First-principles data

Mo3Rh4 (No. 71) | r2SCAN | ε2 at 3 eV excluding the intraband (Drude) term 30 | ε2 at 5 eV excluding the intraband (Drude) term 8.9
Ba3HfSn2O9 (P-3m1) | r²SCAN with spin–orbit coupling | spin splitting of the valence band 0.00 meV | spin-splitting coefficient αVB 0.00 eV Å | spin splitting ΔCB 0.00 meV | spin-splitting parameter α of the conduction band 0.00 eV Å
In6SbO12 (No. 148) | r2SCAN | EFG tensor eigenvalue Vzz for In -10.3 ×10²¹ V/m² | In-site field-gradient asymmetry parameter 0.75 | absolute value of eQV_zz/h at the indium nucleus 192 MHz | highest-frequency In NQR line 30.5 MHz | EFG tensor eigenvalue Vzz for Sb 4.35 ×10²¹ V/m² | Sb-site field-gradient asymmetry parameter 0.00
C20H11F2NO2 (P-1) | r²SCAN+rVV10 | electron effective mass at 2° from the b axis 7.2 m_e